Computed values

crystal; symmetry; system; method; V/N [Å³ per atom]
CuInSn2O6; R3; -1% uniaxial strain along [11-20]; MACE-MPA-0 (machine-learned potential); 12.8
ordered Zr₀.₂₅Ti₀.₇₅O₂; Pm, #6; -; PET-MAD-S 1.6 (machine-learned potential); 12.1
Ta₃WAl₁₂; Immm, #71; +2% biaxial strain parallel to (001); EAM (force field); 17.2
Zn₂InSb₂; I4/mmm, #139; -; r2SCAN-L; 25.7
Mg2AgAuO4; Cmmm; -; MACE-MPA-0 (machine-learned potential); 12.3
Ga₄B₃N₆Sb; R3m, #160; -; PBEsol; 10.6
HfPt₂Se₆; C2/m, #12; -; rev-vdW-DF2; 23.4
SrNbNO₂; Ima2, #46; -; revPBE0; 13.6
Sn₂TiGe₃Se₁₂; P1, #1; -; MACE-MPA-0 (machine-learned potential); 30.7
AlB₄P₄Sb; Imm2, #44; -; MACE-MPA-0 (machine-learned potential); 14.5
Mg2Hf7O16; R-3; -; SevenNet-0 (machine-learned potential); 12.0
Y₂NbVO₈; I-4m2, #119; -; r2SCAN; 14.0
V₁₀FeCo; I4/mmm, #139; -; PBEsol; 12.3
HfOSe; P4/nmm, #129; -1.5% biaxial strain parallel to (110); r2SCAN; 14.4
Pb2IrO4; P4/mmm; -; SevenNet-0 (machine-learned potential); 17.2
V₂GaS₄; I4₁/amd, #141; under uniaxial strain of +1% in the [110] direction; r2SCAN; 18.3